{"compound": "corundum-type In2O3", "space_group": "R-3c, rhombohedral", "method": "DFT-r2SCAN", "mass density [g/cm³]": 7.23, "E_compound − E_competing phases [meV atom⁻¹]": 21, "cohesion energy [eV per atom]": 4.47, "experiment": "density = 7.3115 g/cm³ (α, corundum); In2O3 (Ia-3): cohesive energy = 4.46 eV per atom (heats of formation)"}
{"compound": "GaSiTe", "space_group": "R-3m", "method": "DFT-HSE06", "calculated band gap [eV]": 1.2}
{"compound": "hexagonal Co2S6Ta9", "space_group": "P-62m, hexagonal", "method": "DFT-PBEsol", "mass density [g/cm³]": 10.88, "E_compound − E_competing phases [meV atom⁻¹]": 6, "D(E_F) [per eV per atom]": 0.57}
{"compound": "BiScSe3", "space_group": "Pnma", "method": "DFT-HSE06", "calculated lowest direct bandgap [eV]": 1.83, "calculated band gap with SOC [eV]": 1.35, "mass density [g/cm³]": 5.99, "E_compound − E_competing phases [meV atom⁻¹]": 10}